Ge replacing Zr paired with F replacing O (Ge_Zr–F_O) in monoclinic ZrO₂ (charge 0, spin 1/2, on the O site with 3 Zr at a mean 2.09 Å, about C1 symmetry, nucleus: Zr with 7 O at 2.06 to 2.28 Å, 3.74 Å from the atom with the most spin) was studied in DD-PBE0 on HSE06 geometries (remark: this charge is never the stable one; the isotropic part is numerically unsure by about 3 MHz; the isotropic part lacks core polarization), where its ⁹¹Zr isotropic hyperfine coupling constant equals -3.99 MHz.
A vacancy on the Hf sublattice paired with W replacing Hf (V_Hf–W_Hf) in ordered Hf₀.₅Zr₀.₅O₂ [Pc, no. 7] (polar orthorhombic phase, Hf and Zr in alternate (001) planes, charge -3, spin 1/2, about C1 symmetry, nucleus: Zr with 7 O at 2.03 to 2.26 Å, 3.42 Å from the atom with the most spin) was studied in PBEsol on HSE06 geometries (remark: hardly checked against measurements for such a metal; the isotropic part is numerically unsure by about 3 MHz; the isotropic part lacks core polarization), where its ⁹¹Zr isotropic hyperfine coupling constant equals -6.52 MHz.